{"compound": "zinc blende GaP", "space_group": "F4̄3m", "system": "Va_Ga defect, charge 0, spin 3/2, about Td symmetry, nucleus: P with 3 Ga at 2.36 Å, with the most spin, mean of 4 alike", "method": "DFT-HSE06", "remark": "the isotropic part lacks core polarization", "smallest-magnitude principal value of the ³¹P hyperfine tensor [MHz]": 101, "middle principal phosphorus-31 HFC value by magnitude [MHz]": 101, "strongest principal phosphorus-31 hyperfine coupling [MHz]": 277}